{"compound": "Cr2FeAl", "space_group": "Immm", "method": "r²SCAN", "volume per atom [Å^3/atom]": 11.3}
{"compound": "Fe₃Ni", "space_group": "C2/m, monoclinic", "method": "EAM (force field)", "volume per atom [Å^3/atom]": 11.5}
{"compound": "Mo₂Nb₃Ti₂", "space_group": "R3̄m, rhombohedral", "method": "PET-OMat-S (machine-learned potential)", "volume per atom [Å^3/atom]": 17.1}
{"compound": "Ni2Ga2Al", "space_group": "P-3m1", "method": "HSE", "volume per atom [Å^3/atom]": 13.6}
{"compound": "MgCdY6Al4", "space_group": "P4/mmm", "system": "2 + 2 superlattice", "method": "r2SCAN+SOC", "volume per atom [Å^3/atom]": 24.5}
{"compound": "BiSbTa₂Zr₄", "space_group": "P4/mmm, tetragonal", "system": "(2,2) superlattice", "method": "PET-MAD-S 1.6 (machine-learned potential)", "volume per atom [Å^3/atom]": 21.7}
{"compound": "Cu₂InLiPd₂", "space_group": "Imm2, orthorhombic", "system": "(1,1) superlattice", "method": "PET-MAD-S 1.6 (machine-learned potential)", "volume per atom [Å^3/atom]": 15.3}
{"compound": "Ag₅Au₅Pt₂", "space_group": "Pmmm, orthorhombic", "system": "(1,1) superlattice", "method": "EAM (force field)", "volume per atom [Å^3/atom]": 16.4}
{"compound": "GeNi₂SiTi₂", "space_group": "P2₁/m, monoclinic", "system": "(2,2) superlattice", "method": "GGA-PBEsol", "volume per atom [Å^3/atom]": 13.1}
{"compound": "Au₂ScTi", "space_group": "Pmm2, orthorhombic", "system": "(3,3) superlattice", "method": "GGA-PBEsol", "volume per atom [Å^3/atom]": 17.6}
{"compound": "Nb5V5Cr2", "space_group": "Pmmm", "system": "1 + 1 superlattice", "method": "r²SCAN", "volume per atom [Å^3/atom]": 15.0}
{"compound": "CuGeNiSr", "space_group": "P6₃mc, hexagonal", "method": "GGA-PBEsol", "volume per atom [Å^3/atom]": 19.3}